DFT results

| Crystal | Functional | Remark | Result |
|---|---|---|---|
| Zn(C₂H₅)F adsorbed on the Rh (111) facet | rev-vdW-DF2 | some starts fell apart, so it may be short-lived | zero-point energy change on adsorption -0.03 eV; net Bader charge on the adsorbate -0.12 e; work function change on adsorption (one adsorbate per 1.01 nm²) -0.23 eV; highest harmonic wavenumber of the adsorbate 3004 cm-1 |
| the reaction Ti(N(CH3)2)3(Cp)* → Ti(CH3NCH2)(N(CH3)2)2(Cp)* + H* on Al-terminated Al3Ti(110) | harmonic transition-state theory on r2SCAN+rVV10//rev-vdW-DF2 | the same calculation in rev-vdW-DF2 missed its lab check on barriers | log10 of the forward rate constant in s⁻¹ (200 °C) 0.2; log10 of the forward rate constant in s⁻¹ (300 °C) 2.2; log10 of the forward rate constant in s⁻¹ (400 °C) 3.7; log10 of the reaction probability per collision from the gas (300 °C) -8.3 |